DFT results

[PET-MAD, harmonic, on a structure that the potential relaxed and DFT didn't] Ti2GeO5 in Imma: lowest optical phonon at Γ (negative if imaginary) by a learned potential = 14 cm⁻¹, highest phonon at Γ without the LO shift by a learned potential = 766 cm⁻¹, lowest phonon among the waves that double the cell (negative if imaginary) by a learned potential = 7 cm⁻¹, most imaginary phonon (negative, or 0 if there is none) by a learned potential = 0 cm⁻¹, top of the phonon spectrum by a learned potential = 796 cm⁻¹, mean phonon frequency by a learned potential = 369 cm⁻¹
[PET-MAD, harmonic, on a structure that the potential relaxed and DFT didn't] Sr2AlS3 in P21: lowest optical phonon at Γ (negative if imaginary) by a learned potential = 24 cm⁻¹, highest phonon at Γ without the LO shift by a learned potential = 464 cm⁻¹, lowest phonon among the waves that double the cell (negative if imaginary) by a learned potential = 7 cm⁻¹, most imaginary phonon (negative, or 0 if there is none) by a learned potential = 0 cm⁻¹, top of the phonon spectrum by a learned potential = 464 cm⁻¹, mean phonon frequency by a learned potential = 194 cm⁻¹
[PET-OMat, harmonic, on a structure that the potential relaxed and DFT didn't] CaV4CoInSi in Pmma: lowest optical phonon at Γ (negative if imaginary) by a learned potential = 14 cm⁻¹, highest phonon at Γ without the LO shift by a learned potential = 431 cm⁻¹, lowest phonon among the waves that double the cell (negative if imaginary) by a learned potential = -37 cm⁻¹, most imaginary phonon (negative, or 0 if there is none) by a learned potential = -37 cm⁻¹, top of the phonon spectrum by a learned potential = 435 cm⁻¹
[PET-MAD, harmonic, on a structure that the potential relaxed and DFT didn't] CaIn3Ge4 in P3m1: lowest optical phonon at Γ (negative if imaginary) by a learned potential = 5 cm⁻¹, highest phonon at Γ without the LO shift by a learned potential = 290 cm⁻¹, lowest phonon among the waves that double the cell (negative if imaginary) by a learned potential = -29 cm⁻¹, most imaginary phonon (negative, or 0 if there is none) by a learned potential = -29 cm⁻¹, top of the phonon spectrum by a learned potential = 290 cm⁻¹
[PET-OMat, harmonic, on a structure that the potential relaxed and DFT didn't] Bi2Cu2O5 in P42/m: lowest optical phonon at Γ (negative if imaginary) by a learned potential = 59 cm⁻¹, highest phonon at Γ without the LO shift by a learned potential = 504 cm⁻¹, lowest phonon among the waves that double the cell (negative if imaginary) by a learned potential = 24 cm⁻¹, most imaginary phonon (negative, or 0 if there is none) by a learned potential = 0 cm⁻¹, top of the phonon spectrum by a learned potential = 505 cm⁻¹, mean phonon frequency by a learned potential = 248 cm⁻¹
[PET-MAD, harmonic, on a structure that the potential relaxed and DFT didn't] Cu2Cd2O5 in Pna21: lowest optical phonon at Γ (negative if imaginary) by a learned potential = 39 cm⁻¹, highest phonon at Γ without the LO shift by a learned potential = 665 cm⁻¹, lowest phonon among the waves that double the cell (negative if imaginary) by a learned potential = 24 cm⁻¹, most imaginary phonon (negative, or 0 if there is none) by a learned potential = 0 cm⁻¹, top of the phonon spectrum by a learned potential = 665 cm⁻¹, mean phonon frequency by a learned potential = 330 cm⁻¹
[PET-OMat, harmonic, on a structure that the potential relaxed and DFT didn't] Ru2VO7 in P2/c: lowest optical phonon at Γ (negative if imaginary) by a learned potential = 52 cm⁻¹, highest phonon at Γ without the LO shift by a learned potential = 869 cm⁻¹, lowest phonon among the waves that double the cell (negative if imaginary) by a learned potential = 31 cm⁻¹, most imaginary phonon (negative, or 0 if there is none) by a learned potential = 0 cm⁻¹, top of the phonon spectrum by a learned potential = 887 cm⁻¹, mean phonon frequency by a learned potential = 387 cm⁻¹
[PET-OMat, harmonic, on a structure that the potential relaxed and DFT didn't] SmBe2ScS5 in Cm: lowest optical phonon at Γ (negative if imaginary) by a learned potential = 16 cm⁻¹, highest phonon at Γ without the LO shift by a learned potential = 656 cm⁻¹, lowest phonon among the waves that double the cell (negative if imaginary) by a learned potential = 8 cm⁻¹, most imaginary phonon (negative, or 0 if there is none) by a learned potential = 0 cm⁻¹, top of the phonon spectrum by a learned potential = 674 cm⁻¹, mean phonon frequency by a learned potential = 278 cm⁻¹
[PET-MAD, harmonic, on a structure that the potential relaxed and DFT didn't] MgAl3O in P3m1: lowest optical phonon at Γ (negative if imaginary) by a learned potential = 31 cm⁻¹, highest phonon at Γ without the LO shift by a learned potential = 875 cm⁻¹, lowest phonon among the waves that double the cell (negative if imaginary) by a learned potential = 15 cm⁻¹, most imaginary phonon (negative, or 0 if there is none) by a learned potential = 0 cm⁻¹, top of the phonon spectrum by a learned potential = 875 cm⁻¹, mean phonon frequency by a learned potential = 288 cm⁻¹
[PET-OMat, harmonic, on a structure that the potential relaxed and DFT didn't] BaMn3S4 in P3121: lowest optical phonon at Γ (negative if imaginary) by a learned potential = 32 cm⁻¹, highest phonon at Γ without the LO shift by a learned potential = 320 cm⁻¹, lowest phonon among the waves that double the cell (negative if imaginary) by a learned potential = 19 cm⁻¹, most imaginary phonon (negative, or 0 if there is none) by a learned potential = 0 cm⁻¹, top of the phonon spectrum by a learned potential = 323 cm⁻¹, mean phonon frequency by a learned potential = 168 cm⁻¹
[PET-MAD, harmonic, on a structure that the potential relaxed and DFT didn't] PtSi3 in P-3m1: lowest optical phonon at Γ (negative if imaginary) by a learned potential = 7 cm⁻¹, highest phonon at Γ without the LO shift by a learned potential = 504 cm⁻¹, lowest phonon among the waves that double the cell (negative if imaginary) by a learned potential = 3 cm⁻¹, most imaginary phonon (negative, or 0 if there is none) by a learned potential = 0 cm⁻¹, top of the phonon spectrum by a learned potential = 504 cm⁻¹, mean phonon frequency by a learned potential = 257 cm⁻¹
[PET-MAD, harmonic, on a structure that the potential relaxed and DFT didn't] Cu5NbO4 in P1: lowest optical phonon at Γ (negative if imaginary) by a learned potential = 7 cm⁻¹, highest phonon at Γ without the LO shift by a learned potential = 905 cm⁻¹, lowest phonon among the waves that double the cell (negative if imaginary) by a learned potential = -28 cm⁻¹, most imaginary phonon (negative, or 0 if there is none) by a learned potential = -28 cm⁻¹, top of the phonon spectrum by a learned potential = 959 cm⁻¹
[PET-MAD, harmonic, on a structure that the potential relaxed and DFT didn't] Ta3SiBi2 in Cm: lowest optical phonon at Γ (negative if imaginary) by a learned potential = 5 cm⁻¹, highest phonon at Γ without the LO shift by a learned potential = 525 cm⁻¹, lowest phonon among the waves that double the cell (negative if imaginary) by a learned potential = 2 cm⁻¹, top of the phonon spectrum by a learned potential = 525 cm⁻¹
[PET-MAD, harmonic, on a structure that the potential relaxed and DFT didn't] LiSrCuO2 in Cm: lowest optical phonon at Γ (negative if imaginary) by a learned potential = -85 cm⁻¹, highest phonon at Γ without the LO shift by a learned potential = 818 cm⁻¹, lowest phonon among the waves that double the cell (negative if imaginary) by a learned potential = -85 cm⁻¹, most imaginary phonon (negative, or 0 if there is none) by a learned potential = -85 cm⁻¹, top of the phonon spectrum by a learned potential = 843 cm⁻¹
[PET-MAD, harmonic, on a structure that the potential relaxed and DFT didn't] LaSc2Ge3 in P-1: lowest optical phonon at Γ (negative if imaginary) by a learned potential = 62 cm⁻¹, highest phonon at Γ without the LO shift by a learned potential = 266 cm⁻¹, lowest phonon among the waves that double the cell (negative if imaginary) by a learned potential = 38 cm⁻¹, most imaginary phonon (negative, or 0 if there is none) by a learned potential = 0 cm⁻¹, top of the phonon spectrum by a learned potential = 266 cm⁻¹, mean phonon frequency by a learned potential = 147 cm⁻¹
[PET-OMat, harmonic, on a structure that the potential relaxed and DFT didn't] SrY2NiO5 in P21/c: lowest optical phonon at Γ (negative if imaginary) by a learned potential = 50 cm⁻¹, highest phonon at Γ without the LO shift by a learned potential = 604 cm⁻¹, lowest phonon among the waves that double the cell (negative if imaginary) by a learned potential = 36 cm⁻¹, most imaginary phonon (negative, or 0 if there is none) by a learned potential = 0 cm⁻¹, top of the phonon spectrum by a learned potential = 622 cm⁻¹, mean phonon frequency by a learned potential = 282 cm⁻¹